First-principles data

Formula, Symmetry, Method, Remark, Result
hexagonal Cr2AlC(0001) on tetragonal TeO2(100), -, r2SCAN+rVV10 with HSE06 band edges, this method failed a lab check: a barrier's change between two metals on one substrate, n-SBH 2.12 eV; p-SBH 2.00 eV
Pnnm RuAs2(010) on F-43m AlP(110), -, r2SCAN+rVV10, -, ideal work of separation 1.76 J m-2; minimum atom–atom distance between film and substrate 2.48 Å; interface dipole barrier -0.290 eV
"GeSn (6.25% Sn)/SiGe (43.75% Ge) interface, strained to Ge (001)", -, HSE06 + spin-orbit coupling, -, conduction-band edge of Si0.5625Ge0.4375 above that of Ge0.9375Sn0.0625 -0.354 eV; valence-band edge of Ge0.9375Sn0.0625 above that of Si0.5625Ge0.4375 0.469 eV; calculated band gap of Ge0.9375Sn0.0625 0.534 eV; calculated band gap of Si0.5625Ge0.4375 0.649 eV
Co(0001) on HfO2(210) (polar orthorhombic hafnia structure), -, r2SCAN+rVV10, -, vertical distance across the interface 1.70 Å
R-3m Y2C(10-14) on I-42d CdSnAs2(110), -, r2SCAN+rVV10, -, minimum atom–atom distance between film and substrate 2.02 Å; interface dipole barrier -1.71 eV
tetragonal ThOSe(001)/orthorhombic Ag2SO4(111), -, r2SCAN+rVV10, -, ideal work of separation 0.665 J m-2; minimum atom–atom distance between film and substrate 2.35 Å; interface dipole barrier 0.607 eV
Cd(0001) on ZnO(10−10), -, r2SCAN+rVV10, -, vertical distance across the interface 2.35 Å
Hf3Si2–Si(001) interface, -, r2SCAN with HSE06 band edges, -, n-SBH 0.229 eV; p-SBH 0.890 eV
Fm-3m Al(100) on P-3m1 MgBe2N2(10-11), -, r2SCAN+rVV10, -, minimum atom–atom distance between film and substrate 2.05 Å; interface dipole barrier 1.75 eV
hexagonal NbSe2(0001)/tetragonal Bi2O2Se(101), -, r2SCAN+rVV10, -, minimum atom–atom distance between film and substrate 3.19 Å; interface dipole barrier 1.10 eV
"body-centered tetragonal In(101)/TaN(11-20) [P-6m2], coincidence cell 2", -, r2SCAN+rVV10, -, ideal work of separation 2.29 J m-2; minimum atom–atom distance between film and substrate 2.27 Å; contact potential difference V_CPD -0.715 eV
MgTa2Ni9, "P4/mmm, no. 123", DFT-r2SCAN, -, mean atomic volume 11.9 Å³ per atom